1. Bi2PrO4I (P4/mmm, tetragonal), for T = 600 K: DFT-r2SCAN median group velocity of heat-carrying phonons along the direction of lowest thermal conductivity 1.7 km s⁻¹, median τ of heat-carrying phonons along the direction of lowest κ 14 ps
2. Sr2ZnSbP (P21/m), at 600 K: r2SCAN+rVV10 median group velocity of heat-carrying phonons along the direction of lowest thermal conductivity 1.3 km s⁻¹, median τ of heat-carrying phonons along the direction of lowest κ 6.0 ps
3. SnGe2As3 (C2/m), at 300 K: r2SCAN+rVV10 median group velocity of heat-carrying phonons along the direction of lowest thermal conductivity 0.92 km s⁻¹, median τ of heat-carrying phonons along the direction of lowest κ 66 ps
4. barium beryllium nitride BaBe2N2 (I4/mcm, tetragonal), for T = 300 K: DFT-r2SCAN v_median of heat carriers along the axis of largest κ 4.2 km s⁻¹, median τ of heat-carrying phonons along the κ_max direction 3.0 ps
5. Se2F (P1, triclinic), for T = 300 K: r2SCAN+rVV10 median group velocity of heat-carrying phonons along the direction of lowest thermal conductivity 1.1 km s⁻¹, median τ of heat-carrying phonons along the direction of lowest κ 3.2 ps
6. VNaO2F2 (P2_1, monoclinic), for T = 300 K: DFT-r2SCAN median group velocity of heat-carrying phonons along the direction of lowest thermal conductivity 1.8 km s⁻¹, median τ of heat-carrying phonons along the direction of lowest κ 2.7 ps
7. TiOF2 (C2221), at 600 K: r2SCAN+rVV10 median group velocity of heat-carrying phonons along the direction of lowest thermal conductivity 2.0 km s⁻¹, median τ of heat-carrying phonons along the direction of lowest κ 4.5 ps
8. CsNaHfO3 (Cmcm), at 300 K: DFT-r2SCAN median group velocity of heat-carrying phonons along the direction of lowest thermal conductivity 1.5 km s⁻¹, median τ of heat-carrying phonons along the direction of lowest κ 16 ps
9. NaP4N7 (C2/c, monoclinic), for T = 600 K: DFT-r2SCAN v_median of heat carriers along the axis of largest κ 4.1 km s⁻¹, median τ of heat-carrying phonons along the κ_max direction 4.9 ps
10. RhSeF (C2/m, monoclinic), for T = 600 K: r2SCAN+rVV10 median group velocity of heat-carrying phonons along the direction of lowest thermal conductivity 0.93 km s⁻¹, median τ of heat-carrying phonons along the direction of lowest κ 15 ps
11. palladium diselenide (P2_1/c, monoclinic), for T = 300 K: r2SCAN+rVV10 v_median of heat carriers along the axis of largest κ 2.3 km s⁻¹, median τ of heat-carrying phonons along the κ_max direction 22 ps
12. alpha-lithium metaaluminate, for T = 600 K: DFT-r2SCAN v_median of heat carriers along the axis of largest κ 4.3 km s⁻¹, median τ of heat-carrying phonons along the κ_max direction 0.75 ps
13. BaFe2Se3 (Pm), at 300 K: r2SCAN+rVV10 median group velocity of heat-carrying phonons along the direction of lowest thermal conductivity 0.69 km s⁻¹, median τ of heat-carrying phonons along the direction of lowest κ 2.2 ps
14. CuGeF6 (P-1, triclinic), for T = 600 K: DFT-r2SCAN v_median of heat carriers along the axis of largest κ 2.2 km s⁻¹, median τ of heat-carrying phonons along the κ_max direction 2.0 ps
15. yttrium molybdenum nitride YMoN3 (P2_1/m, monoclinic), for T = 300 K: DFT-r2SCAN v_median of heat carriers along the axis of largest κ 2.8 km s⁻¹, median τ of heat-carrying phonons along the κ_max direction 13 ps
16. VCl3 (P-1), at 600 K: r2SCAN+U+rVV10 v_median of heat carriers along the axis of largest κ 2.2 km s⁻¹, median τ of heat-carrying phonons along the κ_max direction 3.3 ps
17. bismuth magnesium selenide Bi2MgSe4 (R-3m, rhombohedral), for T = 300 K: r2SCAN+rVV10 v_median of heat carriers along the axis of largest κ 1.3 km s⁻¹, median τ of heat-carrying phonons along the κ_max direction 9.9 ps
18. Al4SiO8 (C2/m, monoclinic), for T = 300 K: DFT-r2SCAN v_median of heat carriers along the axis of largest κ 4.2 km s⁻¹, median τ of heat-carrying phonons along the κ_max direction 5.8 ps
19. Sc4OsCl4 (C2/c), at 600 K: DFT-r2SCAN v_median of heat carriers along the axis of largest κ 2.3 km s⁻¹, median τ of heat-carrying phonons along the κ_max direction 3.0 ps
20. magnesium gallium telluride MgGa2Te4 (R-3m, rhombohedral), for T = 600 K: r2SCAN+rVV10 v_median of heat carriers along the axis of largest κ 1.4 km s⁻¹, median τ of heat-carrying phonons along the κ_max direction 6.6 ps
21. Ca4AsNTe (Cmcm, orthorhombic), for T = 300 K: r2SCAN+rVV10 median group velocity of heat-carrying phonons along the direction of lowest thermal conductivity 2.3 km s⁻¹, median τ of heat-carrying phonons along the direction of lowest κ 7.3 ps
22. yttrium tungsten nitride YWN3 (Cmcm, orthorhombic), for T = 600 K: DFT-r2SCAN median group velocity of heat-carrying phonons along the direction of lowest thermal conductivity 2.2 km s⁻¹, median τ of heat-carrying phonons along the direction of lowest κ 9.3 ps
23. SbP5 (Cm), at 300 K: r2SCAN+rVV10 v_median of heat carriers along the axis of largest κ 2.7 km s⁻¹, median τ of heat-carrying phonons along the κ_max direction 7.0 ps
24. zirconium trisulphide (P2_1/m, monoclinic), for T = 300 K: r2SCAN+rVV10 median group velocity of heat-carrying phonons along the direction of lowest thermal conductivity 1.8 km s⁻¹, median τ of heat-carrying phonons along the direction of lowest κ 57 ps
25. Mo2TeSeS2 (P3m1, trigonal), for T = 300 K: r2SCAN+rVV10 v_median of heat carriers along the axis of largest κ 2.6 km s⁻¹, median τ of heat-carrying phonons along the κ_max direction 30 ps
26. Mg5TeSe4 (P3m1, trigonal), for T = 300 K: r2SCAN+rVV10 v_median of heat carriers along the axis of largest κ 1.5 km s⁻¹, median τ of heat-carrying phonons along the κ_max direction 25 ps
27. cesium beryllium chromium selenide CsBeCrSe3 (Cmcm, orthorhombic), for T = 600 K: r2SCAN+rVV10 median group velocity of heat-carrying phonons along the direction of lowest thermal conductivity 1.6 km s⁻¹, median τ of heat-carrying phonons along the direction of lowest κ 9.5 ps
28. Ca2PtO4 (Pbam), at 300 K: DFT-r2SCAN median group velocity of heat-carrying phonons along the direction of lowest thermal conductivity 2.0 km s⁻¹, median τ of heat-carrying phonons along the direction of lowest κ 10 ps
29. MoWTe2Se2 (P3m1, trigonal), for T = 600 K: r2SCAN+rVV10 median group velocity of heat-carrying phonons along the direction of lowest thermal conductivity 1.3 km s⁻¹, median τ of heat-carrying phonons along the direction of lowest κ 88 ps
30. SrAs2O6 (P-31m, trigonal), for T = 600 K: DFT-r2SCAN median group velocity of heat-carrying phonons along the direction of lowest thermal conductivity 2.1 km s⁻¹, median τ of heat-carrying phonons along the direction of lowest κ 6.0 ps
31. YOS (Cmce), at 600 K: DFT-r2SCAN v_median of heat carriers along the axis of largest κ 2.8 km s⁻¹, median τ of heat-carrying phonons along the κ_max direction 1.1 ps
32. In2Te2S (Imm2), at 600 K: r2SCAN+rVV10 median group velocity of heat-carrying phonons along the direction of lowest thermal conductivity 0.99 km s⁻¹, median τ of heat-carrying phonons along the direction of lowest κ 11 ps